Computed values

1. elemental silicon, H–Ag complex (H_i–Ag_Si), spin magnetic moments of 2 and 1 μB in charge states 0 and -1, respectively: r²SCAN (remark: the spin is unsure; such values missed their lab check) lattice relaxation energy in charge state 0, starting from the relaxed structure of charge state -1 0.12 eV, Huang–Rhys S of the final charge state 0 after a vertical transition at the geometry of charge state -1 7.8, effective mode energy in charge state 0, one-dimensional 0/-1 configuration coordinate 15 meV, lattice relaxation energy in charge state -1, starting from the relaxed structure of charge state 0 0.09 eV, Huang–Rhys S of the final charge state -1 after a vertical transition at the geometry of charge state 0 6.1, effective mode energy in charge state -1, one-dimensional 0/-1 configuration coordinate 14 meV
2. amorphous InGaZnO4 with 6.9 OH groups/nm², surface O atom (bonded to Zn and Ga, and to Ti of the adsorbate; 0.6 Å below the adsorbate-free surface's top heavy atom) beside the adsorbed product of the step O-H* + Ti(NMe2)4 → O-Ti(NMe2)3* + HNMe2, at a coverage of 0.86/nm²: r2SCAN+rVV10 (remark: one small patch, and a learned potential made the glass; the surface is metastable, as it has a lower form; the product may have lower forms) bonded O–Zn distance 1.88 angstrom, bonded O–Ga distance 1.94 angstrom, substrate–adsorbate bond distance d(O–Ti) 1.98 angstrom
3. wurtzite AlN with Gd on 33.3% of the cation sites, (0001) film at +1% biaxial strain, one quasi-random Al32Gd16N48 cell, single domain: LDA (remark: not checked against measurements) second-order elastic constant C11 240 GPa, second-order elastic constant C12 126 GPa, second-order elastic constant C13 120 GPa, second-order elastic constant C33 220 GPa, second-order elastic constant C44 73 GPa
4. gaseous Ge(O)H2, name: dihydridooxogermanium: ωB97M-V//ωB97X-D3(BJ) (remark: not checked against measurements) VEA 0.46 eV, adiabatic electron affinity 1.08 eV, anion vertical detachment energy 1.93 eV
5. reaction of Si(OH)F2-OH with H3PO4 in water that breaks the Si-O bond, microsolvated by 3 extra waters, 1 mol/L etchant, associative route: ωB97M-V/SMD//B3LYP-D4 (remark: this method missed its lab check) electronic energy of the reactant complex relative to the isolated reactants -53.1 kJ/mol, ΔE‡_el (separated reactants → TS1, Si-O bond formation) -37.3 kJ/mol, E_el(INT1, adduct) − E_el(separated reactants) -52.1 kJ/mol, relative electronic energy of TS2 (H transfer, separated reactants as zero) -31.2 kJ/mol, E_el(INT2, adduct) − E_el(separated reactants) -44.8 kJ/mol, relative electronic energy of intermediate 3 (adduct, separated reactants as zero) -44.6 kJ/mol
6. amorphous HfO2 with 6.7 OH groups/nm², C atom (bonded to 2 O and C) of intact adsorbed acetic acid, at a coverage of 0.84/nm²: r2SCAN ΔSCF on r2SCAN+rVV10 geometries (remark: not checked against measurements; one small patch, and a learned potential made the glass; less sure, as electrons probably drifted into a level that the hole pulls down) BE(C 1s) − BE(C 1s, C bonded to 2 O and C in AcOH gas) -1.38 eV, core-hole screening contribution to the C 1s binding energy shift with respect to C bound to 2 O and another C in gaseous AcOH -2.04 eV
7. the reaction cyclo[C(CHCH3)CHCHCHCH]* → cyclo[C(CHCH2)CHCHCHCH]* + H* on Rh(111): r2SCAN+rVV10//rev-vdW-DF2 (remark: the same calculation in rev-vdW-DF2 missed its lab check; the slab's lower magnetic state isn't used) transition-state energy relative to the adsorbed reactant 0.57 eV, transition-state level on the energy profile, with the gas-phase reactant as zero -3.59 eV
8. In3Co [#136], r2SCAN lattice parameters and atomic positions: HSE06 + Boltzmann transport with a constant mean free path (remark: the same calculation in r2SCAN missed its lab check; the mean Hall coefficient's sign depends on the scattering that is assumed) 295 K ordinary Hall coeff. (low field, B along a, − for electrons, + for holes) 9.09 ×10⁻¹⁰ m³/C, low-field ordinary Hall coefficient R_H at 295 K for B ∥ c -3.16 ×10⁻¹⁰ m³/C, direction-averaged initial slope dρ_H/dB of the ordinary Hall resistivity at 295 K (negative if electron-like) 5.00 ×10⁻¹⁰ m³/C
9. gas-phase dissociation HfCl4(NHMe2)⁻ → HfCl4⁻ + HNMe2: ωB97M-V//ωB97X-D3(BJ) (remark: not checked against measurements) ΔE of dissociation at 0 K 0.75 eV
10. gas-phase dissociative ionization e⁻ + Si(OtBu)2 → Si(OtBu)⁺ + OtBu + 2 e⁻: B2GP-PLYP-D3(BJ)//ωB97X-D3(BJ) (remark: not checked against measurements) thermodynamic energy threshold E_thr at 0 K 10.61 eV
11. the reaction CH3CH2CH2CH2* → CH3CH2CH2CH* + H* on Al-terminated γ-TiAl(110): RPBE//rev-vdW-DF2 transition-state energy relative to the adsorbed reactant 1.24 eV
12. clean Ru(0001) surface, dichlorobis(cyclopentadienyl)hafnium adsorbed on a full inhibitor layer of aniline (bound by aniline → C6H6N* + ½ H2; 1.9 per nm²), less one molecule per cell,, in-plane cell area 1.57 nm²: r2SCAN+rVV10 (remark: not checked against measurements) energy of molecular adsorption, with negative values meaning bound -1.68 eV
13. amorphous MoO3 with 4.1 × 10¹⁴ OH/cm² (model of Mo native oxide), reaction O-H* + Ru(tmm)(CO)3 → O-Ru(CO)3(tmm·H)* (Ru(tmm)(CO)3 = tricarbonyl(trimethylenemethane)ruthenium) at a full inhibitor layer of (dimethylamino)trimethylsilane (bound by SiMe3(NMe2) + H* → SiC3H9* + C2H7N; 2.7 per nm²), supercell area 1.46 nm², p_gas = 10 Pa: transition-state theory on r2SCAN+rVV10 (remark: not checked against measurements; a higher saddle may lie on the way; a surface atom is drawn up, over an unknown barrier; an unconfirmed saddle; one patch of a glass that a learned potential made; with estimated vibrations) Arrhenius activation energy E_a with the adsorbed state as initial state, T = 250 °C 1.45 eV, log10 of the pre-exponential factor for the reaction from the adsorbed state in s⁻¹ at 250 °C 13.2, lg(k/s⁻¹) for the reaction starting from the adsorbed state, 250 °C -0.8, log10(k_rev/s⁻¹) at 250 °C 2.8, base-10 logarithm of the per-site forward rate in s⁻¹ at 250 °C, assuming no reverse reaction -10.4
14. amorphous Si3N4 film surface with NH2 and NH site densities of 4.3 and 4.3 nm⁻², respectively, reaction Ru(cymene)(chd) → Ru(cymene)* + chd (Ru(cymene)(chd) = (1,3-cyclohexadiene)(p-cymene)ruthenium), supercell area 1.16 nm², p_gas = 10 Pa: transition-state theory on rev-vdW-DF2//r2SCAN+rVV10 (remark: this method missed its lab check on sticking probabilities; a lower path may exist; its edge-sharing tetrahedra may be unusually reactive; one patch of a glass that a learned potential made; the slab has a lower form; with estimated vibrations) log10 of the net rate per site in s⁻¹ at 150 °C, ignoring competing reactions -27.6, log10 of the net rate per site in s⁻¹ at 250 °C, ignoring competing reactions -22.4, log10 of the net rate per site in s⁻¹ at 350 °C, ignoring competing reactions -18.8, log10 of the net rate per site in s⁻¹ at 450 °C, ignoring competing reactions -16.3
15. (111) surface of TiN with a full NH overlayer where the next nitrogen layer would lie, C atom (in C3H9Si; bonded to 3 H and Si; one of 3 alike) of the adsorbed product of the step N-H* + SiMe3(NMe2) → N-SiMe3* + HNMe2, at a coverage of 1.08/nm²: r2SCAN ΔSCF on r2SCAN+rVV10 geometries (remark: not checked against measurements; an idealized termination; the product may have lower forms; the hole is probably overscreened in this small cell) shift in carbon 1s binding energy, after adding the work function of the surface without adsorbate, from that of C bonded to 3 H and one Si in N,N-dimethyltrimethylsilylamine vapour -2.21 eV, final-state component of the C 1s CLS vs C bonded to 3 H and Si in Me3SiNMe2(g), with the adsorbate-free surface work function Φ added -1.63 eV
16. CoSi2 [Fm-3m], fluorite-type structure, in tension along [221], other stresses relaxed: r²SCAN shortest Si–Si bond length at peak stress among bonds present in the unstrained crystal 2.5 angstrom, longest Si–Si bond length at peak stress (bonds as defined in the unstrained crystal) 2.88 angstrom, minimum Co–Si distance at maximum stress among atoms that are neighbors in the unstrained crystal 2.31 angstrom, maximum Co–Si bond length at peak stress (bonds as defined in the unstrained crystal) 2.38 angstrom
17. amorphous 3:1:2 indium-gallium-zinc oxide, Zn atom (bonded to 4 O; 3.87 Å from the defect) at an O vacancy holding two H (charge +2; as one H on metal and a hydroxyl; the missing O was bonded to 2 In, 1 Ga and 1 Zn; nearest metals In at 2.0 Å, In at 2.2 Å, Ga at 2.2 Å, Zn at 2.9 Å and Ga at 3.4 Å): HSE06 on r2SCAN geometries (remark: such values missed their lab check; a learned potential made the glass; the sign means little, as η is near 1) ⁶⁷Zn quadrupole coupling constant (C_Q) -26.4 MHz
18. surface reaction CH3CCH* → CH3CC* + H* on the Si-terminated MnP-type RhSi(011) surface (axes b < a < c): harmonic transition-state theory on rev-vdW-DF2 (remark: this method missed its lab check on barriers) log10 k_fwd (s⁻¹) at 200 °C 2.0, log10 k_fwd (s⁻¹) at 300 °C 4.0, log10 k_fwd (s⁻¹) at 400 °C 5.4, log10 of the backward rate constant in site⁻¹ s⁻¹ at 300 °C and unit coverages 8.2, log10 of the probability of reaction per surface impingement from the gas at 300 °C 0.0
19. H-covered fcc Ir(100), 7.6 H atoms nm⁻², random deposition followed by annealing, 2 structures sampled and averaged, surface repeat unit of 118 Å²: r2SCAN + Boltzmann transport (remark: this method missed its lab check) complement of the specularity parameter, 1 - p (0 for specular scattering) 0.425, resistivity increase due to surface scattering times film thickness, per surface, for thick films 3.15 μΩ cm nm
20. gas-phase dissociative electron attachment e⁻ + Al(OEt) → Al⁻ + OEt: ωB97M-V//ωB97X-D3(BJ) (remark: not checked against measurements; a structure keeps a stray imaginary mode) thermodynamic energy threshold E_thr at 0 K 4.72 eV
21. zinc-blende InAs [F-43m], vacancy on In's site, charge -3, no free-carrier scattering, 1e20 defects/cm³, 300 K, relaxation-time approximation: HSE06 (partly with r2SCAN force constants) + T-matrix and Boltzmann transport (remark: the same calculation in r2SCAN missed its lab check on dopants that give free carriers; the defect's scattering is probably a little low; from a small supercell, whose images affect the defect strongly; a lower structure may have been missed; this charge state may not be the stable one) frequency below which phonons contribute 50% of κ_L 0.73 THz, phonon MFP at 50% thermal conductivity accumulation 410 nm
22. antipolar orthorhombic (Pbca) Hf0.5Zr0.5O2 with Ge on 3.12% of the cation sites, stress-free, one quasi-random Zr16Hf15GeO64 cell: HSE06 on r2SCAN+rVV10 geometries (remark: not checked against measurements) computed energy band gap (counting any defect levels) 5.1 eV
23. α-cristobalite SiO2(101) with 4.9 single silanols per nm², band of the antisymmetric Hf-Cl stretch of Cl bonded to Hf (the higher in wavenumber of 2 such; one mode per cell) at the reacting site after the step Hf-O-H* + HfCl4 → Hf-O-HfCl3* + HCl (earlier: HfCl4 binds at O-H and loses Cl as HCl, then H2O replaces the grafted group's Cl with OH, releasing HCl (three times)), 1.6 nm² cell: r2SCAN+rVV10 (remark: not checked against measurements; the product may have lower forms; less sure, as it couples to atoms that were held) I_IR per cell (E ⊥ surface) 46 km/mol
24. gaseous IrCp(CO)(NH3), name: ammine(carbonyl)(cyclopentadienyl)iridium: ωB97M-V without VV10//ωB97X-D3(BJ) total dipole moment 4.85 D
25. indium(III) phosphide, H at an interstitial site, ground-state configuration in each charge state: DD-r2SCAN relaxation volume in charge state -1 with the Fermi level at the valence band maximum 1.0 Å³, relaxation volume (charge state -1, electron reservoir at the CBM) -13.0 Å³, strain derivative of the defect formation energy, dE_f/dε, for biaxial tension in the (001) plane, q = -1, E_F at the VBM -4 meV/%, strain derivative of the defect formation energy for uniaxial stress along [110] (tensile strain positive), charge state -1, E_F at the VBM, minimum over defect orientations -8 meV/%, upper limit over orientations of the formation energy vs. tensile strain slope, uniaxial stress along [110], charge -1, Fermi energy at the valence band edge 4 meV/%
26. aluminium nitride, Co-on-Al substitution, ground-state configuration in each charge state: r²SCAN (remark: not checked against measurements) relaxation volume in charge state +1 with the Fermi level at the valence band maximum 1.3 Å³, relaxation volume (charge state +1, electron reservoir at the CBM) 8.1 Å³, strain derivative of the defect formation energy, dE_f/dε, for biaxial tension in the (001) plane, q = +1, E_F at the VBM 73 meV/%, formation energy change per unit tensile strain under [100] uniaxial stress, q = +1, E_F at the valence band maximum 26 meV/%
27. interstitial Bi in a-SiCN:H with 39 at.% H, q = 0, average of the lowest-energy sites of the cells: r²SCAN (remark: not checked against measurements; the glass is a bond-switching model; the glass settled further in some cells) solution energy with bulk bismuth as the reference state 1.67 eV, solution energy (atomic Bi reference) -0.61 eV
28. a shorted capacitor of polar (Pca21) Hf0.5Zr0.5O2 (001) between Mo(110) electrodes, 8 cation planes thick, ordered alloy, bcc Mo strained to fit the film, abrupt single-domain model, polarization counted from cubic fluorite, with 1/2 O removed and 1/2 F added for each outermost cation at its top interface, polarized toward the top interface: LDA on r2SCAN+rVV10 geometries (remark: not checked against measurements) electric field across the film thickness (negative when opposing the polarisation) -0.8 MV/cm
29. the 180° domain wall on (11-20) in wurtzite CuBr, the armchair inversion boundary, at +3% biaxial strain across the polar axis: LDA on r2SCAN+rVV10 geometries (remark: not checked against measurements) E_DW 25 mJ/m², energy barrier for domain-wall motion by one step, per unit area 63.1 mJ/m²
30. Al2Au3Sr [#62], crystal structure from r²SCAN, cell edges b, c, a in order of increasing length: r²SCAN specific Sharvin conductance, (111) plane 0.352 ×10¹⁵ S/m²
31. Pb3CuHf5 [#193], r2SCAN lattice parameters and atomic positions: r2SCAN + spin-orbit coupling + Boltzmann transport with a constant mean free path (remark: the same calculation in r2SCAN missed its lab check; a component's sign depends on the scattering that is assumed; may not be converged; so anisotropic that a polycrystal's value can lie far from the mean) 295 K ordinary Hall coeff. (low field, B along a, − for electrons, + for holes) -0.459 ×10⁻¹⁰ m³/C, low-field ordinary Hall coefficient R_H at 295 K for B ∥ c -0.518 ×10⁻¹⁰ m³/C, direction-averaged initial slope dρ_H/dB of the ordinary Hall resistivity at 295 K (negative if electron-like) -0.479 ×10⁻¹⁰ m³/C
32. F atom transfer from adsorbed SiFI to the Si-terminated (112) surface of tetragonal MoSi2, leaving SiI*: rev-vdW-DF2 (remark: not checked against measurements; the surface itself rearranges) energy of reaction with all species adsorbed separately -0.31 eV